At the r2SCAN meta-GGA level, a Ga atom (bonded to 4 O; 3.90 Å from the defect) at an O vacancy holding two H (charge +2; as one H on metal and a hydroxyl; the missing O was bonded to 2 Ga and 2 Zn; nearest metals Ga at 1.9 Å, Zn at 1.9 Å, Ga at 2.4 Å, Zn at 2.5 Å and Zn at 3.3 Å) in gallium zinc oxide (amorphous, 2 Ga per 1 Zn) (remark: such values missed their lab check; a learned potential made the glass) shows a quadrupole interaction constant C_Q of the ⁷¹Ga nucleus of 23.9 MHz and a η (EFG) of 0.24.
According to LAK on r2SCAN geometries, a Ga atom (bonded to 5 O; 2.38 Å from the defect) at interstitial H (charge -1; as a hydroxyl; nearest metals Ga at 2.3 Å, Ga at 2.3 Å, Ga at 2.4 Å, Ga at 2.5 Å and Ga at 2.9 Å) in Ga2O3 with an amorphous structure (remark: such values missed their lab check; a learned potential made the glass; metals trap two of the electrons; includes a lasting rearrangement of the glass) has a quadrupole interaction constant C_Q of the ⁷¹Ga nucleus of -17.0 MHz.
According to r2SCAN meta-GGA, a Ga atom (bonded to 4 O at 1.83 to 1.85 Å) in amorphous InGaZnO_x (In/Ga/Zn molar ratio 3/1/1) (no defects, quench #5) (remark: such values missed their lab check; a learned potential made the glass) has a quadrupole interaction constant C_Q of the ⁷¹Ga nucleus of -7.2 MHz and a η (EFG) of 0.14.
According to LAK on r2SCAN geometries, a Ga atom (bonded to 4 O; to 5 O without the defect; 3.81 Å from the defect) at an O vacancy holding one H (charge +1; as H on metal; the missing O was bonded to 3 Ga; nearest metals Ga at 2.0 Å, Ga at 2.1 Å, Ga at 2.2 Å, In at 3.5 Å and In at 3.7 Å) in indium gallium oxide (amorphous, 1 In per 5 Ga) (remark: such values missed their lab check; a learned potential made the glass) has a quadrupole interaction constant C_Q of the ⁷¹Ga nucleus of 28.6 MHz.
According to LAK on r2SCAN geometries, a Ga atom (with a share of the trapped electrons; neighbours O at 1.90, 1.93 and 2.04 Å; nearest metal Zn at 2.60 Å; 1.69 Å from the defect) at an O vacancy (charge 0; the missing O was bonded to 1 In, 1 Ga and 1 Zn; nearest metals Ga at 1.7 Å, Zn at 1.9 Å, In at 2.4 Å, Zn at 3.0 Å and Zn at 3.5 Å) in amorphous InGaZnO_x (In/Ga/Zn molar ratio 4/2/3) (remark: such values missed their lab check; a learned potential made the glass; the sign means little, as η is near 1) has a quadrupole interaction constant C_Q of the ⁷¹Ga nucleus of -26.9 MHz and a η (EFG) of 0.93.
According to HSE06 on r2SCAN geometries, a Ga atom (with a share of the trapped electrons; neighbours O at 1.84, 1.97 and 1.98 Å; nearest metal Zn at 2.65 Å; 1.62 Å from the defect) at an O vacancy (charge 0; the missing O was bonded to 1 Ga and 3 Zn; nearest metals Zn at 1.6 Å, Ga at 1.6 Å, Zn at 1.8 Å, Ga at 3.0 Å and Zn at 3.0 Å) in gallium zinc oxide (amorphous, 1 Ga per 1 Zn) (remark: such values missed their lab check; a learned potential made the glass) has a quadrupole interaction constant C_Q of the ⁷¹Ga nucleus of -24.7 MHz and a η (EFG) of 0.57.
According to LAK on r2SCAN geometries, a Ga atom (neighbours O at 1.81, 1.82 and 1.89 Å; H at 1.65 Å; nearest metal In at 3.30 Å; 1.65 Å from the defect) at an O vacancy holding two H (charge 0; as two H on metals; the missing O was bonded to 2 In and 1 Ga; nearest metals Ga at 1.9 Å, In at 2.0 Å, In at 2.1 Å, In at 3.4 Å and In at 3.8 Å) in indium gallium oxide (amorphous, 2 In per 1 Ga) (remark: such values missed their lab check; a learned potential made the glass; the structure isn't a minimum in HSE06; includes a lasting rearrangement of the glass) has a quadrupole interaction constant C_Q of the ⁷¹Ga nucleus of 14.1 MHz and a η (EFG) of 0.65.
According to r2SCAN meta-GGA, a Ga atom (bonded to 4 O; 3.70 Å from the defect) at an O vacancy with one H 2.7 Å away (charge -1; as H on metal; the missing O was bonded to 2 In and 1 Zn; the metals nearest to the vacant site are Zn at 1.7 Å, In at 1.7 Å, In at 2.3 Å, Zn at 3.2 Å and In at 3.3 Å) in low-density non-crystalline InGaZnO4 (mass density 5.53 g/cm³) (remark: such values missed their lab check; a learned potential made the glass; metals trap two of the electrons, and in HSE06 such forms are almost never as stable as charge +1) has a quadrupole interaction constant C_Q of the ⁷¹Ga nucleus of -17.6 MHz and a η (EFG) of 0.87.